First-principles data

amorphous InGaZnO4 quenched at 270 K/ps, O atom (bonded to 1 In, 2 Ga and 1 Zn at 1.91 to 2.34 Å), defect-free, melt-quenched sample 4 / LAK on r2SCAN geometries (remark: such values missed their lab check; a learned potential made the glass) / ¹⁷O quadrupolar coupling constant C_Q 2.19 MHz
Si3N4 on GaN(1-100), Si atom (bonded to 4 N at 1.74 to 1.81 Å; 5.2 Å into the amorphous Si3N4 from the interface) in a stack / HSE06 (remark: one small model of the interface) / q_IAO(Si) in the ground state 1.44 e
bixbyite indium sesquioxide, oxygen self-interstitial (O_i), total spin moment of 1 μB in the +1 charge state and 0 μB in the 0 charge state / DD-r2SCAN + one-dimensional multiphonon theory with HSE06 coupling (remark: the host also self-traps holes; from an extrapolated curve; near or past the s-wave limit, so it only shows fast capture; such values missed their lab check badly, and real capture can be far faster) / σp(T = 300 K) for direct multiphonon capture of a hole at a defect of charge 0 6.2e-15 cm²
alpha-quartz silicon(IV) oxide, silicon-site boron complexed with silicon-site boron (B_Si–B_Si), charge -1, spin 1/2, about C1 symmetry, nucleus: Si with 4 O at 1.60 to 1.63 Å, 3.81 Å from the atom with the most spin / DD-PBE0 on HSE06 geometries (remark: the isotropic part lacks core polarization) / A_iso(²⁹Si) -1.76 MHz / b(²⁹Si) (A∥ = a + 2b) -0.50 MHz
C2H4 adsorbed on Al-terminated Al3Ti(110) / rev-vdW-DF2 / smallest bond length between C of the adsorbate and Al of the surface 1.99 Å / length of the longest C-H bond within the adsorbed species 1.13 Å / C–C bond distance in the adsorbate 1.53 Å
the reaction RuCl4* + Si* → RuCl3* + SiCl* on Ru/Si-terminated CsCl-type RuSi(110) / r2SCAN+rVV10//rev-vdW-DF2 (remark: this method puts whole depositions too far uphill) / ΔrE for separately adsorbed species -0.79 eV
tungsten silicide (I4/mmm, #139), shear displacement of 1/2[1-11] across the (110) slip plane, interplanar spacing 2.27 Å at the slip plane / PBEsol on r2SCAN geometries (remark: not checked against measurements) / γ_usf with in-plane atomic positions held fixed and relaxation along the plane normal 2388 mJ/m²
the gas-phase silylation ZrF4 + Si2H6 → Zr(SiH3)F3 + SiH3F / ωB97M-V//ωB97X-D3(BJ) (remark: not checked against measurements) / activation enthalpy at 298 K relative to the separated reactants on the singlet surface 134.7 kJ mol⁻¹
one H2 molecule on free-standing pristine monolayer 1H-TaS2 / optB86b-vdW on rev-vdW-DF2 geometries (remark: r2SCAN+rVV10 missed its lab check on the few such cases measured; one such state, which may not be the lowest) / energy relative to the free gas (dissociated and chemisorbed) -0.98 eV
clean Mo(110) surface, surface Mo atom (bonded to 10 Mo, and to O and C of the adsorbate; 0.1 Å above the adsorbate-free surface's top heavy atom) beside the adsorbed product of the step Cu(acac)2 → Cu(acac)* + acac*, 0.89 nm⁻² coverage / PBEsol ΔSCF on r2SCAN+rVV10 geometries (remark: its lab check passed, but had no case like this; the product may have lower forms) / Mo 3d5/2 BE (vs. EF, one-point calibration to experiment) 227.89 eV / ΔBE(Mo 3d5/2) vs. the substrate peak 0.00 eV
the gas-phase abstraction Ni(tmeda)Cl2 + CH3 → Ni(tmeda)Cl + CH3Cl, tmeda: tetramethylethylenediamine / ωB97M-V//ωB97X-D3(BJ) (remark: spin-contaminated) / Eckart tunneling correction factor for the highest transition state at 100 °C 1.3 / Eckart tunneling correction factor for the highest transition state at 200 °C 1.2 / Eckart tunneling correction factor for the highest transition state at 300 °C 1.1 / Eckart tunneling correction factor for the highest transition state at 400 °C 1.1
amorphous In-Ga-O with In:Ga = 1:1, O atom (bonded to 3 In and 1 Ga; to 2 In and 1 Ga without the defect; 3.63 Å from the defect) at interstitial H (charge -1; as a hydroxyl; nearest metals Ga at 2.5 Å, Ga at 2.5 Å, Ga at 2.5 Å, In at 2.5 Å and Ga at 3.1 Å) / r²SCAN (remark: not checked against measurements; a learned potential made the glass; metals trap two of the electrons, and in HSE06 such forms are almost never as stable as charge +1; includes a lasting rearrangement of the glass; without the cell's charged background, about 0.2 eV higher per unit of positive charge; with the core hole its sign may differ) / initial-state ΔBE(O 1s) vs. the O mean in the defect-free film 0.10 eV / initial-state O 1s core-level binding energy shift relative to the same atom in the defect-free structure 0.54 eV
monoclinic hafnium dioxide, hafnium-site tin (Sn_Hf), charge -1, spin 1/2, about C1 symmetry, nucleus: O with 3 Hf at 2.11 to 2.20 Å and 1 Sn at 2.37 Å, 2.37 Å from the atom with the most spin / DD-PBE0 on HSE06 geometries (remark: this charge is never the stable one) / ¹⁷O isotropic hyperfine coupling constant -50.6 MHz / b(¹⁷O) in A∥ = a + 2b -7.57 MHz / oxygen-17 quadrupole coupling constant (QCC) -0.72 MHz / integrated spin magnetization in the atom's Voronoi volume 0.063 electrons
gaseous Zr(OiPr)4⁺, doublet, cation of: tetraisopropoxozirconium / ωB97X-D3(BJ) / Hirshfeld charge q(Zr) 0.86 e / least positive Hirshfeld charge on one isopropoxo ligand -0.09 e / most positive Hirshfeld charge on one isopropoxo ligand 0.41 e / Hirshfeld spin population ρ_spin(Zr) 0.01 / lowest Hirshfeld spin population on one isopropoxo ligand 0.00 / highest Hirshfeld spin population on one isopropoxo ligand 0.96
gaseous ScH(MeCp)2 / ωB97X-D3(BJ) / dipole moment 2.06 D
β-Si3N4(0001) with 6.0 NH2 and 6.0 NH per nm², etch step (*N)2SiF2 + HCl(g) → (*N)SiClF2 + *NH (HCl breaking the Si-N back bond; once the site has reacted with 1 HF; the site also has a dative bond to *NH2), 1.50 nm² cell / r2SCAN+rVV10 / net Bader charge on the reacting N atom at the saddle point -2.26 e / net Bader charge on the reacting Si atom at the saddle point 3.26 e / net Bader charge on the reacting Cl atom at the saddle point -0.48 e / net Bader charge on the reacting H atom at the saddle point 0.38 e